According to r2SCAN molecular dynamics, one impact of a neutral 50 eV Ar atom on chlorinated monoclinic HfO$_{2}$($\bar{1}$11) with 2.3 terminal and 6.9 bridging Cl per nm² (incident along the surface normal, on a trajectory passing 0.48 Å from the Cl atom 1.1 Å above the top and 1.72 Å from the Hf atom 0.6 Å below the top, substrate at 0 K) (remark: one trajectory, not a mean) has an Ar projectile depth at deepest penetration (from the topmost host atom, positive downward) of -0.88 Å, a distance of closest approach between the projectile and any Cl atom of 1.41 Å, a distance of closest approach between the projectile and any Hf atom of 2.53 Å, a distance of closest approach between the projectile and any O atom of 2.24 Å, a largest kinetic energy acquired by a recoiling O atom of the target of 3.96 eV and a largest kinetic energy acquired by a recoiling Hf atom of the target of 6.75 eV. At the r2SCAN molecular dynamics level, one impact of a neutral 25 eV Ar atom on β-Si$_{3}$N$_{4}$(0001) with 6.0 NH$_{2}$ and 6.0 NH per nm², following addition of 2.7 HCl per nm² (normal incidence, aimed 0.1 Å from the highest Si atom, on a line passing 1.66 Å from H 4.3 Å above the top and 1.73 Å from N 3.3 Å above the top, slab at 0 K) (remark: one trajectory, not a mean) shows an Ar projectile depth at deepest penetration (from the topmost host atom, positive downward) of 0.63 Å, a distance of closest approach between the projectile and any Cl atom of 2.48 Å, a distance of closest approach between the projectile and any H atom of 1.62 Å, a distance of closest approach between the projectile and any N atom of 1.89 Å and a distance of closest approach between the projectile and any Si atom of 2.40 Å. At the r2SCAN molecular dynamics level, one impact of a neutral 50 eV Ar atom on clean (100) surface of TiN (incident along the normal, aimed at a point 0.1 Å from the highest Ti atom, on a line that passes 0.10 Å from Ti 0.2 Å below the top and 0.10 Å from N 2.2 Å below the top, slab at 0 K) (remark: one trajectory, not a mean) shows an Ar projectile depth at deepest penetration (from the topmost host atom, positive downward) of -0.91 Å, a distance of closest approach between the projectile and any N atom of 2.24 Å, a distance of closest approach between the projectile and any Ti atom of 1.33 Å, a largest kinetic energy acquired by a recoiling Ti atom of the target of 31.90 eV and a largest kinetic energy acquired by a recoiling N atom of the target of 9.47 eV.